Computed values

Calculations on the gas-phase protolysis MoO2Cl2 + HBr → MoO2BrCl + HCl with ωB97X-D3(BJ) yield a reaction entropy change ΔS at 298 K and a pressure of 1 bar of 4.8 J/(mol K) and a ΔZPVE from reactants to products of 0.7 kJ mol⁻¹.

Calculations on the etch step *GaCl2 + *N + HF(g) + HF(g) → *GaCl2-F + *N-H + HF(g), where F is shared with Ga and Ga (HF splitting its H-F bond over GaCl2 and N, with a second HF as the proton's relay) on GaN(0001), with three Cl for every four top Ga atoms (1.05 nm² cell) with rev-vdW-DF2//r2SCAN+rVV10 (remark: not checked against measurements; the polar slab has an unscreened field) yield a combined adsorption energy of the two reactant molecules before reaction (negative = exothermic) of -0.72 eV.

With LDA, we obtain for a bilayer of HfSSe (S-Hf-Se from the bottom) on GaSe sliding from AbbA BaC to AbbA CbA stacking (stacking written from the bottom layer up, anion sites capitalized, lattice mismatch fully accommodated by strain) (remark: not checked against measurements; the LDA lacks long-range dispersion) an interlayer binding energy (in AbbA CbA stacking) of 10.58 meV/Å².

With HSE06 on r2SCAN+rVV10 geometries, we obtain for Ge+Sn co-substituted ZrO₂ with the tetragonal P42/nmc structure (cation-site fractions: 6.25% Ge, 6.25% Sn) (stress-free, Zr₂₈Ge₂Sn₂O₆₄ SQS supercell, one configuration) (remark: not checked against measurements) a shift of the highest occupied level from its position in the polar Pca2_1 phase, using anion alignment of -0.03 eV and a conduction band edge relative to that of the polar Pca21 phase, with levels aligned at the anions of -0.30 eV.

Calculations on the Si-F pair (Si on Mo's site and F off-centre on a vacant Mo site) in Mo in Im-3m (108-site supercell, 3.28 Å apart, on lattice sites 3.15 Å apart, sharing 2 host neighbours, F beside 5 Mo) with PBEsol on rescaled r2SCAN geometries (remark: the same calculation in r2SCAN missed its lab check on indium's pairs in Cu and Ag; may include binding to the vacancy beside F) yield an E_bind (> 0 attractive, < 0 repulsive) of 0.153 eV.

Calculations on a V_O defect in the vicinity of the interface between a-Al₂O₃ and the (112̄0) surface of ZnO (0.8 Å into the amorphous Al2O3 from interface 2, at a site bonded to 2 Al + 1 Zn, Fermi level at the VBM of ZnO, against O2 molecules) with HSE06 (remark: one site in one model; not converged with the cell's size; not checked against measurements) yield an E_f (q = +1) of 3.50 eV and an E_f (q = 0) of 5.78 eV.

With LAK on r2SCAN geometries, we obtain for an O atom (bonded to 3 In; 3.70 Å from the defect) at interstitial H (charge +1; as a hydroxyl; nearest metals Zn at 2.4 Å, In at 2.7 Å, In at 2.8 Å, In at 3.0 Å and In at 3.5 Å) in indium zinc oxide (amorphous, 5 In per 1 Zn) (remark: such values missed their lab check; a learned potential made the glass) a ¹⁷O quadrupole coupling constant (C_Q) of 4.18 MHz.

With r2SCAN, we obtain for an In atom (with a share of the trapped electrons; neighbours O at 2.12, 2.15 and 2.20 Å; nearest metal Zn at 2.73 Å; 4.56 Å from the defect) at interstitial H (charge -1; as a hydroxyl; nearest metals Zn at 2.4 Å, Zn at 2.6 Å, Zn at 2.7 Å, Zn at 2.9 Å and Zn at 3.0 Å) in amorphous In-Zn oxide (In:Zn = 1:5) (remark: such values missed their lab check, which had only other elements; a learned potential made the glass; it may ionize in a larger cell; metals trap two of the electrons, and in HSE06 such forms are almost never as stable as charge +1) a quadrupole coupling constant C_Q of ¹¹⁵In of -225 MHz and an EFG asymmetry parameter η of 0.65.

With RPBE//rev-vdW-DF2, we obtain for the reaction 13 Al(CH3CH(CH2)CH3)3(g) + 9 Cu(P(CH3)3)(acac)(g) → Cu9Al4(s) + 9 Al(CH3CH(CH2)CH3)2(acac)(g) + 21 CH3C(CH2)CH3(g) + 9 P(CH3)3(g) + 21/2 H2(g) (acac: acetylacetonate) (remark: this method missed its lab check, putting depositions too far uphill) a ZPE-uncorrected reaction energy (electronic energies only) of -10.21 eV, a Gibbs free energy of reaction at 200 °C and 1 bar partial pressure of each gas of -31.03 eV, a Gibbs free energy of reaction at 300 °C and 1 bar partial pressure of each gas of -34.70 eV and a Gibbs free energy of reaction at 400 °C and 1 bar partial pressure of each gas of -38.37 eV.

With ωB97M-V//ωB97X-D3(BJ), we obtain for the gas-phase dipolar dissociation e⁻ + Sb(tBu)Cl₂ → SbCl₂⁻ + tBu⁺ + e⁻ (remark: not checked against measurements; a ground state's spin is unsure) a thermochemical threshold at 0 K of 6.97 eV.

With HSE06-D3(BJ)//r2SCAN+rVV10 with a ωB97M-V cluster correction, we obtain for the reaction O-SiH(NMe2)(OH)* + H2O → O-SiH(OH)2* + HNMe2 (co-reactant's ligand exchange; following O-H* + SiH(NMe2)3 → O-SiH(NMe2)2* + HNMe2 and then O-SiH(NMe2)2* + H2O → O-SiH(NMe2)(OH)* + HNMe2; the grafted Si is bonded to one O of the surface) on α-cristobalite SiO₂(101) with a single-silanol surface concentration of 4.9 × 10¹⁴ cm⁻² (periodic cell with a 1.63 nm² cross section) (remark: r2SCAN+rVV10 missed its lab check on barriers; a higher saddle may lie on the way; the by-product is still bonded) a reverse energy barrier from the product state before desorption of 0.27 eV.

Calculations on aluminum and tantalum co-doped ZrO₂, antipolar orthorhombic phase (Pbca), at 6.25% and 6.25% of cation sites, respectively (Zr₂₈Al₂Ta₂O₆₄ SQS supercell, one configuration, matched to the polar phase's (001) plane at 0% biaxial strain, own lowest-energy orientation) with PBEsol (remark: not checked against measurements) yield a pseudocubic lattice parameter, shortest axis of 4.981 Å, a middle pseudocubic lattice parameter of 5.012 Å and a long-axis lattice parameter of the pseudocubic cell of 5.257 Å.

Calculations on Na solute in tetragonal IrO₂ in P4₂/mnm, tetragonal (chemical potentials bounded by the elemental phases or spontaneous vacancy formation, competing compounds not considered) with PBEsol on r2SCAN geometries (remark: the same calculation in r2SCAN missed its lab check; this route is in doubt) yield an equilibrium activation energy Q for diffusion via Ir vacancies in the Ir-rich limit, measured from its lowest-energy site of 6.89 eV and an equilibrium Ea for Ir-vacancy-assisted diffusion from the ground-state site, O-rich of 4.24 eV.

With ωB97M-V/SMD//B3LYP-D4, we obtain for the Si-Si bond of the silicon cluster model SiH₃-SiH₃ undergoing oxidation by H₂O₂ in aqueous solution (stepwise oxidation mechanism, 4 additional explicit waters, etchant concentration 1 mol/L) (remark: this method missed its lab check) a ΔG of the reactant complex vs. separated reactants (25 °C) of 28.4 kJ mol⁻¹, an intermediate Gibbs free energy w.r.t. reactants at infinite separation (unbroken bond, 25 °C) of 98.0 kJ mol⁻¹, a Gibbs free energy of TS2 (Si–O formation, Si–Si and O–O cleavage, H transfer) relative to the separated reactants at 25 °C of 126.9 kJ mol⁻¹ and a ΔGPC relative to isolated reactants (T = 25 °C) of -478.8 kJ mol⁻¹.

With rev-vdW-DF2 with HSE06 band edges, we obtain for a Nb atom occupying an In lattice site in InSb (atoms exchanged with reservoirs of the pure elements) (remark: an unsure finite-size correction; a lower state may be missing; not checked against measurements) a defect formation energy at mid-gap of 2.04 eV and a stable charge state q at midgap EF of 1 e.

With r2SCAN+rVV10, we obtain for the reaction Pb* + F* + HNMe2(g) → Pb(NMe2)* + HF(g) at a top Pb atom (originally bonded to 7 F) on (111) surface of β-PbF₂ (lateral cell area of 1.35 nm²) (remark: not checked against measurements; may include a rearrangement of the surface) a ligand uptake energy (negative = exothermic) of 1.50 eV.